- InGaZnO4 (amorphous, low density, 4.75 g/cm³), Zn atom (bonded to 4 O; 3.67 Å from the defect) at interstitial H (charge -1; as H on metal; nearest metals Ga at 1.6 Å, Ga at 2.0 Å, Ga at 2.8 Å, Zn at 3.3 Å and In at 3.4 Å): DFT-r2SCAN (remark: not checked against measurements; a learned potential made the glass; usually not the lowest form at this charge; without the cell's charged background, about 0.2 eV higher per unit of positive charge; with the core hole its sign may differ) Zn 1s binding energy shift without final-state effects, relative to the Zn average in the defect-free film -0.24 eV, initial-state Zn 1s core-level shift (CLS) from the same atom's binding energy in the pristine structure -0.06 eV